## clean β-Si3N4(0001) surface, surface Si atom (bonded to 3 N and H; 0.3 Å below the adsorbate-free surface's top heavy atom) beside intact adsorbed SiH4, coverage 0.67 per nm²
HSE06 ΔSCF on r2SCAN+rVV10 geometries results
remark: its lab check passed, but had no case like this; the surface is metastable, as it has a lower form; at best metastable, as a reacted form is lower
Si 2p3/2 core ionization energy (relative to the vacuum level of the surface with no adsorbate, calibrated using one experimental peak): 107.00 eV
ΔE_B(Si 2p3/2) relative to the substrate line: 0.19 eV

## bare Pt(111), reaction Hf(NMe2)4 → C8H23HfN4* + H* (by C-H scission; Hf(NMe2)4 = tetrakis(dimethylamido)hafnium) at a full inhibitor layer of bis(dimethylamino)dimethylsilane (bound by SiMe2(NMe2)2 → SiC6H17N2* + ½ H2; 1.2 per nm²), less one molecule per cell,, 1.67 nm² cell
r2SCAN+rVV10 results
reacting C-H distance at the transition state: 1.42 Å
reacting H-Pt distance at the transition state: 1.72 Å
reacting C-Pt distance at the transition state: 2.89 Å